Compound & Case & Functional & O-B-O angle [degrees] \\
\hline
gaseous BMe2(hfac)⁻ & doublet, anion of: (hexafluoroacetylacetonato)dimethylborane & ωB97X-D3(BJ) & 107 \\